Computed values

Compound & Symmetry & System & Method & Remark & K$_0$ [GPa] \\
\hline
tetragonal ScPd$_5$As & #123 & - & DFT (r2SCAN) & - & 159 \\
monoclinic Na$_2$BiFeO$_4$ & #10 & - & MACE-MPA-0 (machine-learned potential) & - & 89 \\
PdIn2 & I4/mcm & - & BLYP & - & 51 \\
cubic K$_3$SeF & #221 & on the lattice of K3TeF & DFT-PBEsol & - & 16 \\
Ta2Co5NiAl4 & I4/mmm & - & DFT (r2SCAN) & - & 210 \\
trigonal LaTiNbO$_6$ & #163 & - & SevenNet-l3i5 (machine-learned potential) & - & 132 \\
cubic Cu$_7$Pb & #225 & - & GFN1-xTB (tight binding) & - & 74 \\
orthorhombic Sc$_2$MnCuPb$_4$ & #38 & - & SevenNet-l3i5 (machine-learned potential) & - & 62 \\
tetragonal Nb$_3$Fe$_2$Ni & #139 & - & SevenNet-l3i5 (machine-learned potential) & - & 175 \\
cubic RuRhP & #216 & - & PET-OMat-S (machine-learned potential) & - & 240 \\
monoclinic PtAg$_2$Au$_2$ & #8 & - & PET-OMAD-S (machine-learned potential) & - & 157 \\
tetragonal HfCrN & #129 & - & PET-OMat-S (machine-learned potential) & - & 231 \\
orthorhombic RhCu$_5$ & #65 & - & DFT-PBEsol & - & 185 \\
Sc3Co2Ag3 & P-62m & - & DFT (r2SCAN) & - & 103 \\
orthorhombic BaFeNiP$_2$ & #22 & - & DFT (r2SCAN) & - & 76 \\
Y2C3N6 & C2/m & - & PET-OMat-S (machine-learned potential) & - & 98 \\
ZnAl4As4Te & R3m & on the lattice of ZnAl4As4Se & MACE-MPA-0 (machine-learned potential) & - & 89 \\
monoclinic SrMg$_3$SiN$_4$ & #8 & - & DFT (r2SCAN) & - & 123 \\
orthorhombic Sr$_2$AuZn$_3$ & #44 & - & MACE-MPA-0 (machine-learned potential) & - & 35 \\
orthorhombic BaCuSn$_2$ & #63 & - & PET-OMat-S (machine-learned potential) & - & 44 \\
monoclinic Ba$_5$Mg & #12 & - & DFT-PBEsol & - & 10 \\
TaCo5 & C2/m & - & PET-OMat-S (machine-learned potential) & - & 188 \\
VPtAl & P63/mmc & on the lattice of MnPtAl & DFT-PBEsol & - & 201 \\
rhombohedral LiScZr$_2$O$_6$ & #146 & - & DFT-PBEsol & - & 135 \\
cubic palladium(II) bromide (PdBr$_2$) & #205 & - & PET-OMAD-S (machine-learned potential) & - & 75 \\
tetragonal In$_2$B$_2$PSb$_3$ & #115 & - & N12 & - & 71 \\
cubic NbIrSi & #216 & - & hybrid DFT (HSE06) & - & 227 \\
FeBiTe & P21/c & - & PET-OMat-S (machine-learned potential) & - & 89 \\
L12 UPb$_3$ & - & - & DFT (r2SCAN) & not the ground state; doubtful: the cell isn't fully relaxed & 78 \\
Zr4CoPdP2 & Pm & - & PET-OMat-S (machine-learned potential) & - & 142 \\
tetragonal Li$_2$CsICl$_2$ & #121 & - & DFT-PBEsol & - & 15 \\
tetragonal Os$_4$Al & #87 & - & PET-OMat-S (machine-learned potential) & - & 285 \\